Calculated properties

| compound | symmetry | theory | surface energy [J/m2] |
|---|---|---|---|
| (1 0 3)-oriented tetragonal BaAl3Si surface | I4mm | PBEsol | 0.75 |